- simple cubic elemental tin: DFT-r2SCAN (remark: doubtful) mean magnitude of the group velocity on the Fermi surface 13.52 10⁵ m/s, elastic stiffness constant C11 129.8 GPa, elastic stiffness constant C12 14.28 GPa
- CuAu-ordered In0.5Ga0.5P: DFT (LDA) mean atomic volume 22.2 A^3/atom
- Ta2GaGe (P63/mmc): PET-OMat-S (machine-learned potential) ΔHf 0.10 eV per atom
- C5H8BrIN2OSe (P-1, #2): r²SCAN+D3(BJ) (remark: doubtful) hole eff. mass (directional harmonic avg.) 4.219 m0
- arsenic(V) chloride (P6_3/mmc, #194): HSE06+D3 mean atomic volume 30.3 A^3/atom
- NpMn2Si2 (P4/mmm, #123): DFT-PBEsol D_calc 9.030 g/cm^3, mean nearest-neighbour distance 2.453 Å, a 3.822 Å, cell parameter along the c axis 10.15 Å, average Mn-site bond length (4 nearest neighbors) 2.336 Å
- Fe2Co3Pt2Ni (Pmm2): EAM (force field) lowest optical-branch frequency at the BZ center (negative for an imaginary mode) 70.84 cm⁻¹
- AuInGeSe2S2 (C2), +0.8% uniaxial strain along [100]: DFT-r2SCAN (remark: doubtful) hole eff. mass (directional harmonic avg.) 1.248 m0
- NpNi2Ge2 (I4/mmm, #139): PBEsol+SOC (remark: not the ground state) DOS within ~0.2 eV of EF 1.699 states/eV per atom, largest local magnetic moment (spin contribution) 3.065 μB, magnitude of the largest atomic orbital magnetic moment 3.379 μB
- Ba3ZrTi2O9 (Amm2, #38): DFT-PBEsol electron effective mass m* 0.62 m0
- Na2AlBO4 (I-4): vdW-DF2 ΔHf -2.69 eV per atom
- BaRhIrSn2 (P4/nmm, #129): DFT-HSE06 calculated band-gap energy 0.00 eV
- ThNF (R-3m): DFT-PBEsol incompressibility 147 GPa
- ordered ZnSn0.5Ge0.5As0.5Sb1.5 (P1, #1), at 1 GPa: DFT-PBEsol a 6.037 Å, b-axis length 6.049 Å, cell parameter along the c axis 7.376 Å, D_calc 5.745 g/cm^3, mean nearest-neighbour distance 2.523 Å, minimum first-shell coordination distance d_min of Sb 2.587 Å
- Co4Pt3Ni3 (P3m1, #156): DFT-HSE06 (remark: doubtful: the cell isn't fully relaxed) calculated band-gap energy 0.00 eV
- AsFCl2 (Cm): DFT (LDA) (remark: doubtful: it relaxed to a cell whose proportions differ from the given one's by over 8%) hole eff. mass (directional harmonic avg.) 1.748 m0